At the r²SCAN+rVV10 shifted to the HSE06 gap level, K2CaMgBi2 [P-4m2] shows a theoretical blueshift of the absorption onset from the bandgap of 0.07 eV, a direct absorption onset at α = 10 μm⁻¹ of 2.29 eV, a direct absorption coefficient at 589 nm of 7.6 per μm and an ideal solar cell efficiency for a 0.5 μm thick absorber with direct absorption only of 30.2 %.
According to r2SCAN, Rh$_{3}$PdSb$_{2}$ [#26] has a color coordinate L* of 77, a color coordinate a* of 0.00, a b* of 3 and a CIELAB chroma C* of 3.
At the r2SCAN level, CoMn3N4 [I-42m] shows a theoretical bandgap of 0.0 eV.
At the r2SCAN level, La$_{2}$Rh$_{2}$Zn$_{3}$ [#12] shows a Bader volume averaged over La sites of 22.4 Å^3, a Bader volume averaged over Rh sites of 22.1 Å^3 and a Bader volume averaged over Zn sites of 17.3 Å^3.
At the r²SCAN+U+rVV10 level, Ca$_{2}$CuO$_{2}$Br$_{2}$ [#139] shows a mean atoms-in-molecules (AIM) charge on Ca of 1.57 e, a mean atoms-in-molecules (AIM) charge on Cu of 1.08 e, a mean atoms-in-molecules (AIM) charge on O of -1.33 e and a mean atoms-in-molecules (AIM) charge on Br of -0.78 e.
According to r2SCAN, RbOH·H$_{2}$O [#36] has a mean atoms-in-molecules (AIM) charge on Rb of 0.88 e, a mean atoms-in-molecules (AIM) charge on O of -1.34 e and a mean atoms-in-molecules (AIM) charge on H of 0.60 e.
According to r²SCAN+rVV10 shifted to the HSE06 gap, C$_{15}$H$_{15}$NO$_{3}$ [#4] has a n(589 nm) nearly ⊥ ab of 1.62, a n (E ∥ b, λ = 589 nm) of 1.73 and a refractive index at 589 nm in a direction 5° from the a axis of 1.75.
At the r2SCAN level, BaCdOS [#186] shows an energy spacing of the two uppermost valence bands of 0.00 eV.